Simulation summary

## MgSnO2 (P4mm), at 2 GPa
r²SCAN+D3(BJ) results
computed bandgap: 1.84 eV

## hexagonal Mn2SeTe (P-6m2)
DFT (PBEsol) results
average Fermi velocity: 3.348 10⁵ m/s
maximum local spin moment: 3.768 μB

## BN (P63/mmc), -1% biaxial strain in the (0001) plane
DFT-LDA results
strain energy per atom: 7.008 meV/atom
avg. in-plane stress (+ = tension): -12.09 GPa

## Sr2VMoO6 (Fm-3m)
LAK results
remark: not the ground state; doubtful: it includes the strain energy of another functional's geometry
E_f: -2.88 eV/atom

## orthorhombic Hf3TiSi8 (C222), (001) biaxial strain, ε_∥ = +3%, ε_⊥ = 0
PET-MAD-S 1.6 (machine-learned potential) results
strain energy per atom: 26.41 meV/atom
avg. in-plane stress (+ = tension): 8.396 GPa

## LiAgTa2O6 (R3), -0.5% biaxial strain in the (0001) plane
MACE-MPA-0 (machine-learned potential) results
V/N: 11.8 Å3/atom

## cubic Mo2AgTe4 (Fd-3m)
PET-OMat-S (machine-learned potential) results
remark: without LO-TO splitting
highest optical phonon frequency at Γ: 193 1/cm

## monoclinic Ta3SbN4O4 (Cm)
r2SCAN meta-GGA results
average nearest-neighbor distance at the 6-coordinate Sb site: 2.076 Å